Simulation summary

According to r2SCAN meta-GGA, CrPd6Sb [P4/mmm] has a mean Bader charge (Cr) of 1.00 e, a mean Bader charge (Pd) of -0.28 e and a mean Bader charge (Sb) of 0.68 e. According to r2SCAN+U, ordered Ba0.125Sr0.875MoO3 [P2] has a hole mass (along b) of 1.3 m_e and a hole mass (along c) of 1.4 m_e. According to r2SCAN+rVV10, C12H16Br2MnN8 [C2/c] has a nearest neighbours (N–H) of 1.01 Å, a nearest neighbours (C–H) of 1.08 Å, a nearest neighbours (C–N) of 1.33 Å, a nearest neighbours (Mn–N) of 2.22 Å and a nearest neighbours (H–Br) of 2.51 Å. According to r2SCAN meta-GGA, Dy6O12Sb [R-3] (remark: 4f levels left out) has a calculated whole band gap of the insulating spin of 4.66 eV.